Calculations on Ni₃PdGeSi in P3m1, #156 with r2SCAN-L yield a calculated electronic band gap of 0.00 eV.
With HSE06, we obtain for a substitutional As impurity at the N site (site 2 of 4) in AlIn₂N₃ in R3, #146 (1 in 24) a calculated largest energy gap near the Fermi level of 1.193 eV and a calculated HOMO-LUMO gap of 1.193 eV.
Calculations on a neutral vacancy on the Se sublattice (next to 4 Mo) in Mo₆NaSe₈ in R3̄, #148 (30-atom cell, from the pure elements) with PET-OMAD-S (machine-learned potential) yield a defect formation enthalpy ΔHf of 2.92 eV.
With r2SCAN+SOC, we obtain for a substitutional Si impurity at the In site in InB₄P₅ in Imm2, #44 (1 in 5) a N(E) within ~0.4 eV of EF of 0.095 states/eV per atom.
Calculations on a (100)-oriented surface of FeKAs in P4/nmm, #129 (7.7 Å film) with PBEsol+DMFT yield a maximum PM-phase persistent d-shell moment of 1.836 Bohr magnetons and a maximum equal-time d-shell moment of 2.303 Bohr magnetons.
With HSE06, we obtain for a (010)-oriented surface of AlSc₃N₄ in Pmmn, #59 (11.1 Å film) a calculated lowest direct bandgap of 1.526 eV.
With PBEsol, we obtain for the (010) surface of EuCl2 in Pnma (8.8 Å film) a maximum local spin moment of 6.872 Bohr magnetons.
With PBEsol, we obtain for a (110)-oriented surface of La₅As₄Bi in I4/mmm, #139 (6.2 Å film) a N(E) within ~0.2 eV of EF of 0.091 states/eV per atom.
Calculations on I substituting for S (site 3 of 5) in a sheet of Mo3S5Te (1 in 15) with r2SCAN+D3(BJ) yield a net μ_spin per cell of 1 Bohr magnetons and a maximum local spin moment of 0.404 Bohr magnetons.
Calculations on Sn₂CdPbTe₄ in P1̄, #2 with PBEsol yield a calculated HOMO-LUMO gap of 0.000 eV.
With HSE06, we obtain for Hg₂Cd₅Te₇ in Cm, #8 a calculated largest energy gap near the Fermi level of 0.824 eV and a calculated HOMO-LUMO gap of 0.824 eV.
With TASK, we obtain for a substitutional Pb impurity at the Ge site in Ge₃Si₃N₈ in P6̄, #174 (1 in 6) an onset energy of strong light absorption (abs. coeff. 10/μm) of 4.143 eV, a 589 nm reflectivity of 12.17 %, a refractive index at 589 nm of 2.072, an extinction coefficient at 589 nm of 0.000, a refractive index at 193 nm of 2.377 and an extinction coefficient at 193 nm of 0.365.
Calculations on K2Na2Zn3CdBi2Sb2 in Cm with PET-OMat-S (machine-learned potential) yield an E_form of -0.27 eV/atom.
Calculations on LaSrAsSe in R3m, #160 with optB88-vdW yield a calculated largest energy gap near the Fermi level of 0.890 eV and a calculated HOMO-LUMO gap of 0.890 eV.
With WC, we obtain for a substitutional Lu impurity at the La site (site 1 of 2) in NbTaLa₂O₈ in P2, #3 (1 in 4) (remark: doubtful: it includes the strain energy of another functional's geometry) a ΔE_sub of 0.29 eV.
With PBEsol, we obtain for a substitutional Sn impurity at the Al site in AlNb₂C MAX phase (25% Sn) a N(E) within ~0.4 eV of EF of 0.414 states/eV per atom.